Computed values

We ran HISS on the (10-10) face of trigonal Fe2Co3Ge (P-3m1) (3.4 Å film) and found that its E_vac − E_F is 3.48 eV. When a thin (010)-oriented layer of Fe2CoPt3 (about 11 Å thick ({110} on the underlying tetragonal axes)) is calculated with mBEEF, the E_vac − E_F is 4.99 eV. We ran r2SCAN meta-GGA on the (11-20) face of hexagonal Pt2SnBi (P-6m2) (10.6 Å film) and found that its E_vac − E_F is 4.50 eV. When the (010) face of monoclinic Y4CuIn (P21/m) (10.4 Å film) is calculated with DFT-LDA, the E_vac − E_F is 2.15 eV. When the (110) surface of Ti4CuGa5 (P4/m) (8.8 Å film) is calculated with r2SCAN meta-GGA, the E_vac − E_F is 3.56 eV. We ran HISS+SOC on the (10-10) face of hexagonal TaIrCo (P63/mmc) (3.7 Å film) and found that its E_vac − E_F is 4.18 eV. When a (10-10) film of Ti3Nb3GeSi2 (about 12 Å thick (on the ordered crystal's own axes), with Pt for the outermost Si) is calculated with HSE06 hybrid DFT, the E_vac − E_F is 4.20 eV. We ran vdW-DF-cx on the (11-20) face of rhombohedral BaZn2Al (R3m) (4.3 Å film) and found that its E_vac − E_F is 2.62 eV.